{"formula": "amorphous InGaZnO4", "case": "O atom (neighbours Ga at 1.83 Å (which has 4 O), Ga at 1.92 Å (3 O), In at 2.18 Å (6 O); 3.03 Å from the defect) at an O vacancy holding one H (charge -1; as H on metal; the missing O was bonded to 2 Ga and 1 Zn; nearest metals Ga at 1.6 Å, Zn at 1.6 Å, Ga at 1.9 Å, Zn at 3.6 Å and Ga at 3.8 Å)", "xc": "HSE06 ΔSCF on r²SCAN geometries", "remark": "not checked against measurements; a learned potential made the glass; metals trap two of the electrons, and in HSE06 such forms are almost never as stable as charge +1; includes a lasting rearrangement of the glass; without the cell's charged background, about 0.2 eV higher per unit of positive charge", "O 1s core-level binding energy shift relative to the O average in the defect-free film [eV]": -0.15}